compound, space group, method, Re εr at 633 nm wavelength, absorptive part ε2 of the complex permittivity for 633 nm light
Sc2Zr2Ag, I4/mmm, r2SCAN, -6.8, 15
Ca2RuCu3Ge4, P-4m2, r2SCAN, -7.5, 12
SrIrPdSn2, P4/nmm, r2SCAN, -8.2, 10
HfZrFeCu, F-43m, r2SCAN, 0.32, 16
Sn4SbTe5, I4/m, r2SCAN+rVV10, -29, 34
Zr4NbTe4, I4/m, r2SCAN, -2.0, 14
Ca3PdPt2, Cmmm, r2SCAN, -14, 12
Nb5Mo4Pt, P4/mmm, r2SCAN, -8.7, 29
ZnGaAl5, P4/mmm, r2SCAN, -36, 35
Co2Zn11, I-43m, r2SCAN, 6.7, 36
Ca3Ir2Ge3, Cmcm, r2SCAN, -0.28, 14
TiMoGa, I4/mmm, r2SCAN, -0.87, 26
Ti2BiAs, P6_3/mmc, r2SCAN, 9.7, 15
LaRu2B2, Fddd, r2SCAN, 11, 22
Ca2Ir5B4, Fmmm, r2SCAN, 6.2, 15
HfSe, I41md, r2SCAN, 5.6, 16
Ca3MgAu3, Cmcm, r2SCAN, -10, 9.5
Pd2Pt3Zn, Fddd, r2SCAN, -15, 19
Y6Ni2Cu, Immm, r2SCAN, -4.0, 20
VFe2Co, P4/mmm, r2SCAN, 9.3, 24
V3FeRu4, R-3m, r2SCAN, 6.5, 37
Ag6AuZn2, C2/m, r2SCAN, -19, 5.6
La5NSe4, I4/mmm, r2SCAN+rVV10, -0.42, 1.9
BaHgSn, P6_3/mmc, r2SCAN, -6.9, 16
CaTi2Rh3, P4/mmm, r2SCAN, 4.7, 16
CaMgPt2Al2, P-3m1, r2SCAN, -6.2, 13
Y8GeP3Te4, R-3m, r2SCAN+rVV10, 6.0, 7.3
SrLa2In9, P4/mmm, r2SCAN, -21, 20
Ca5AgAu4, P4/mmm, r2SCAN, -4.7, 6.3
Ag2In5, I4/mmm, r2SCAN, -38, 15
Ru2TaSi, I4/mmm, r2SCAN, 24, 17
LaCu4AsP2, P4/nmm, r2SCAN, 13, 20